Q: What does rev-vdW-DF2 give for a 3-layer stack of InSe in AbbA CaaC AccA stacking (sites lettered from the bottom, anions in capitals) (remark: not checked against measurements; sensitive to the choice of valence shells)?
A: The interlayer binding energy (per interface) is 15.68 meV/Å².

Q: What does LDA give for HfO₂ (polar orthorhombic, No. 29) doped with La and Nb on 6.25% and 6.25% of the cation sites respectively ((001) thin film, in-plane biaxial strain 0%, one Hf₂₈La₂Nb₂O₆₄ quasirandom supercell, homogeneous ferroelectric switching along the polar/spacer layer-exchange path) (remark: not checked against measurements)?
A: The switching barrier is 49.3 meV per formula unit, the energy of the reversed state relative to the start, with the dopants left in place is -2.9 meV per formula unit and the spontaneous polarization (half the charge switched along c) is 54.7 μC/cm².

Task: estimate the RPBE//r2SCAN+rVV10 result for the reaction Ba* + 2 F* + 2 Si(CH3)3(OCH3)(g) → Ba vacancy + Ba(OCH3)2(g) + 2 SiF(CH3)3(g) at a top Ba atom (originally bonded to 7 F) on BaF₂ (111) (surface unit cell of 1.48 nm²) (remark: r2SCAN+rVV10 missed its lab check on which materials etch).
Answer: overall reaction energy per atom removed 4.61 eV

Task: estimate the r2SCAN+rVV10//rev-vdW-DF2 result for the surface reaction WO(CH₃)Cl₃(ads) + H(ads) → WOCl₃(ads) + CH₄(ads) on W(110) (remark: this method puts whole depositions too far uphill).
Answer: reaction energy (each species adsorbed separately) -0.02 eV

Q: What does PBEsol give for boundary diffusion of the substitutional-Pd/Ni-site-vacancy pair along the Σ3 (112) symmetric tilt boundary with [11̄0] tilt axis in CsCl-type NiAl (remark: not checked against measurements; a path might leave an antisite behind; a lower path may exist)?
A: The migration barrier (along [11-1]) is 2.60 eV, the migration barrier in the easiest direction minus the bulk's is -0.20 eV and the migration barrier in the easiest direction minus the bulk's, plus the segregation energy is -0.48 eV.

Q: What does ωB97M-V//r2SCAN+rVV10 give for the reaction HfH2* + 2 F* → HfH2F2(g) at the added Hf atom (originally bonded to 6 F) on HfF₄(100) with a single extra HfF₄ formula unit (surface unit cell of 1.52 nm²) (remark: not checked against measurements)?
A: The desorption energy of the etch product is 2.32 eV.

Q: What does HSE06 give for vanadium (V, which isn't a vacancy) on Si's site next to a vacancy of Si in 4H-SiC (P63mc) (4H polytype, charge -2, spin 1/2, on the hexagonal site of Si and the quasi-cubic site of Si, about C1 symmetry, nucleus: V with 4 C at 1.77 to 2.08 Å, part of the defect, 4.38 Å from the atom with the most spin) (remark: transition-metal guests' couplings missed their lab check; the ground state is unsure; the orbital term is left out, and may be large)?
A: The principal ⁵¹V hyperfine value (smallest in size) is 0.78 MHz, the principal ⁵¹V hyperfine value (middle in size) is -6.29 MHz, the principal ⁵¹V hyperfine value (largest in size) is 14.8 MHz and the core-polarization part of the isotropic ⁵¹V hyperfine coupling is 19.2 MHz.

Q: What does HSE06 on r2SCAN+rVV10 geometries give for cubic rocksalt (B1) GaN with beryllium and hafnium substituting 12.5% and 12.5% of the cations, respectively (zero stress, one Ga₃₆Be₆Hf₆N₄₈ special quasirandom structure (SQS)) (remark: this method missed its lab check)?
A: The calculated band gap (counting any defect levels) is 2.84 eV.

Task: estimate the HSE06 result for O vacancy in the vicinity of the a-HfO₂/a-La₂O₃ interface (z = 0.5 Å into a-HfO₂ (z = 0 at interface 1), bonding neighbors: 2 Hf, 2 La) (remark: one site in one model; this method missed its lab check).
Answer: isotropic Hf-177 hyperfine coupling of the atom with the most spin (charge state +1) 205.4 MHz

Task: estimate the PBEsol result for Pt at the Cu(111)/TaN(0001) coincidence interface with Ta-terminated WC-type TaN (area per solute 0.66 nm², supercell with 4:3 surface cells, rotation angle 30°, in-plane strains in TaN of -0.6% and -0.6%) (remark: the same calculation in r2SCAN missed its lab check; an idealized interface, with no sites tried inside the TaN; the conductor would break within itself first).
Answer: Rice-Wang change in the work of separation per solute atom (negative if embrittling) (solute on the Cu fracture surface) 0.31 eV

Task: estimate the r²SCAN result for Ni₃Sn₄ (C2/m, monoclinic) (isotypic with Ni₃Sn₄ (b < c < a, β = 105°), stretched along [001] with all other stresses free to relax).
Answer: Young's modulus (at small strain) 145 GPa

Task: estimate the PBEsol on HSE06+D3(BJ) geometries result for Cl on S's site with added H (charge +2; 0.6 Å into the monolayer MoS2 from the interface; nearest its centre are Cl at 1.5 Å, H at 1.5 Å and O at 1.9 Å) in a stack of a-HfO₂/ML-MoS₂ (remark: atoms' shifts narrowly missed their lab check; one small model of the interface).
Answer: initial-state Mo 3d binding-energy shift caused by the defect (one atom 3.2 Å from the defect's centre) 0.66 eV, initial-state Mo 3d binding-energy shift caused by the defect (one atom 3.9 Å from the defect's centre) 0.65 eV, initial-state S 2p binding-energy shift caused by the defect (one atom 3.9 Å from the defect's centre) 0.40 eV, initial-state Hf 4f binding-energy shift caused by the defect (one atom 4.0 Å from the defect's centre) 0.50 eV, initial-state O 1s binding-energy shift caused by the defect (one atom 4.0 Å from the defect's centre) 0.23 eV and initial-state O 1s binding-energy shift caused by the defect (one atom 4.1 Å from the defect's centre) 0.23 eV